First-principles data

Within a collision-limit estimate on PBE0-D3(BJ), the gas-phase reaction B(vinyl)3 → B(vinyl)2 + vinyl (remark: not checked against measurements) is found to have a log10 of an upper bound on the high-pressure rate constant in s⁻¹ (200 °C) of -27.1, a log10 of an upper bound on the high-pressure rate constant in s⁻¹ (300 °C) of -18.8 and a log10 of an upper bound on the high-pressure rate constant in s⁻¹ (400 °C) of -13.0. the gas-phase dissociative electron attachment e⁻ + CF2ClCF2Cl → CF2ClCF2 + Cl⁻ (parent molecule: 1,2-dichlorotetrafluoroethane) was studied in PBE0-D3(BJ)//ωB97X-D3(BJ) (remark: not checked against measurements), where its thermochemical threshold energy at 0 K equals -0.06 eV.